ωB97X-D3(BJ) gives gaseous Zr(SiH3)Cl3⁻ (doublet, anion of: trichloro(silyl)zirconium) a largest Cl-Zr-Si angle of 115 degrees.